- Ca₃PtAl₃Sn₂ intermetallic [#189], (10-10) surface, 18.8-Å-thick slab: r2SCAN+SOC density of states within about 0.2 eV of the Fermi level 0.429 states/eV per atom
- Mg3Y2Au4 [P-3m1], (10-10) surface, 4.1 Å film: HSE06 hybrid DFT density of states within about 0.2 eV of the Fermi level 0.454 states/eV per atom
- ZrPdSn [P63/mmc], (11-20) surface, 9.3 Å film: vdW-DF density of states within about 0.2 eV of the Fermi level 0.770 states/eV per atom
- SrAg₅In intermetallic [#119], (100) surface, 7.2-Å-thick slab: vdW-DF-C09 density of states within about 0.2 eV of the Fermi level 0.352 states/eV per atom
- V₇Co₆ intermetallic [#166], (10-11) surface, 4.0-Å-thick slab: DFT (PBEsol) density of states within about 0.2 eV of the Fermi level 1.745 states/eV per atom
- LiNi₂Si (lithium nickel silicide) [#225], (110) surface, 3.9-Å-thick slab: optB88-vdW density of states within about 0.2 eV of the Fermi level 0.362 states/eV per atom
- TaMoB (tantalum molybdenum boride) [#63]: r2SCAN+rVV10+SOC density of states within about 0.2 eV of the Fermi level 0.305 states/eV per atom
- Mg₄GaSn intermetallic, (101) slab, ~11 Å slab cut parallel to {111} of the cubic parent structure, with Li occupying the outermost Mg sites: r2SCAN meta-GGA (remark: doubtful) density of states within about 0.2 eV of the Fermi level 0.489 states/eV per atom
- TiV₅ intermetallic [#65], (100) surface, 4.3-Å-thick slab: DFT-LDA density of states within about 0.2 eV of the Fermi level 1.108 states/eV per atom
- AlHf₄C₂Se(11-20) surface [#187], 5.0-Å-thick slab: r2SCAN meta-GGA density of states within about 0.2 eV of the Fermi level 0.581 states/eV per atom
- NaCl-type plutonium monoantimonide(001) surface, 12.3-Å-thick slab: optB86b-vdW density of states within about 0.2 eV of the Fermi level 4.430 states/eV per atom, spin polarisation near the Fermi level 97.60 %, largest spin moment on one atom 5.089 μB
- Sc₃CoCu₂ intermetallic [#65], (010) surface, 6.7-Å-thick slab: HSE06 hybrid DFT density of states within about 0.2 eV of the Fermi level 0.381 states/eV per atom
- Sc2VC2 [C2/c], (110) surface, 9.1 Å film: DFT (PBEsol) density of states within about 0.2 eV of the Fermi level 0.723 states/eV per atom
- CoCu2 [P-6m2]: r2SCAN meta-GGA density of states within about 0.2 eV of the Fermi level 0.475 states/eV per atom, spin polarisation near the Fermi level -36.76 %, largest spin moment on one atom 1.940 μB
- TiTa₂SiC₄(11-20) surface [#156], 8.2-Å-thick slab: r2SCAN meta-GGA density of states within about 0.2 eV of the Fermi level 0.380 states/eV per atom
- Ni₂Zr₂GeSb(110) surface [#122], 8.4-Å-thick slab: DFT (PBEsol) density of states within about 0.2 eV of the Fermi level 0.657 states/eV per atom